Simulation summary

HSE06 gives the (100) surface of AcHO2 (space group P21) (4.2 Å film) a calculated E_g (direct) of 4.344 eV.
HISS gives W7Ag (space group Cmmm) a calculated band gap of 0.0 eV.
rev-vdW-DF2 gives a Rh_Ir× center in Mg3Ir2RhSn3 (space group P-62m) (27-site supercell) a mean density of states in a window of roughly ±0.4 eV centred on E_F of 0.452 states/eV per atom.
PBEsol gives Cd substituting for Cu (site 2 of 5) in Co3Ag4Cu5 (space group P3m1) (20% Cd) a mean density of states in a window of roughly ±0.4 eV centred on E_F of 0.597 states/eV per atom, a spin polarisation in the vicinity of the Fermi level of -49.38 % and a largest on-site spin moment of 1.726 μ_B.
HLE17 gives V2OF4 (space group P-1) a largest on-site spin moment of 2.124 μ_B.
r²SCAN gives the (100) surface of Sr3Cr2O8 (space group C2) (4.3 Å thick layer) a magnetization M of 0.2 μB/atom.
PBEsol+DMFT predicts that a Zr_Hf center (site 2 of 2) in TiHf2NbO8 (space group Pmm2) (sublattice concentration 1/4) has a highest long-lived on-site d-electron moment in the paramagnetic (PM) phase of 0.114 μ_B and a largest instantaneous d-electron local moment of 1.429 μ_B.
HSEsol gives the (101) surface of CaCl2 (space group P42/mnm) (6.9 Å thick layer) a calculated E_g (direct) of 6.282 eV. Experiment gives bulk CaCl2 (Pnnm) a band gap of 10.5 eV (single crystal, XPS and quantum yield).
HSE06 gives the (010) surface of InAlSe2 (space group C2/c) (12.1 Å thick layer) an EA of 5.0 eV.
optB88-vdW predicts that a V_As× center (next to 2 Hf, 3 La and 1 Zn) in LaZnHfAs3 (space group P21/m) (24-atom supercell, referenced to the pure elements) (remark: doubtful: it includes the strain energy of another functional's geometry) has a ΔE_f of 2.3 eV.
PBEsol+DMFT gives Hf4Ni3P8 (space group P-4m2) a highest long-lived on-site d-electron moment in the paramagnetic (PM) phase of 0.043 μ_B and a largest instantaneous d-electron local moment of 0.978 μ_B.
MGGAC predicts that a (101)-cut slab of Mg5Y (approximately 13 Å in thickness, {301}-oriented in the parent tetragonal frame, calcium in place of the outermost magnesium) has a mean density of states in a window of roughly ±0.2 eV centred on E_F of 0.700 states/eV per atom.